rev-vdW-DF2 predicts that the dissociation of adsorbed AlCl₃ into adsorbed AlCl₂ and Cl on Al/Co-terminated CoAl(110) at a preadsorbed Co coverage of 17.6 nm⁻² (A = 0.91 nm²) (remark: this method missed its lab check on clean surfaces' barriers; an adsorbed state may be short-lived; it may split as it lands; no saddle was found on the path; further bonds break past the saddle) has a barrier along the proposed path, relative to the adsorbed reactant of 0.25 eV.

optB88-vdW//rev-vdW-DF2 predicts that MeCp-precovered Ir(111) (1.9 ligands/nm²) with adsorbed CH₂CH₂I (A = 1.61 nm²) (remark: the same calculation in rev-vdW-DF2 missed its lab check on clean surfaces) has an E_form (ref. CH₄(g), HI(g), H₂(g)) of 0.61 eV.

HISS gives S on O's site next to Zr on Si's site in alpha-quartz SiO2 [P3221] (net spin 0 μB at charge +2 and 1 μB at charge +1, in a metastable form at charge +1) (remark: it has rearranged away from the named sites; a lower electronic state was found; such values missed their lab check) a vertical emission energy for radiative capture of an electron by the defect in charge state +2 of 2.88 eV and a vertical valence-band-to-defect transition energy, initial charge +2 of 6.09 eV.

r2SCAN-D4/SMD//B3LYP-D4 with no outer waters gives the aqueous conversion of [Cu(C10H8N2)(H2O)4]²⁺ (octahedral, doublet, ligand bound by 2 ring N) to [Cu(C10H8N2)(H2O)2]²⁺ (square planar, doublet, ligand bound by 2 ring N) (balanced by liquid water; ligand, in any protonation state: 2,2′-bipyridine) (remark: not checked against measurements) a standard Gibbs energy change at 25 °C of 21.8 kJ mol⁻¹.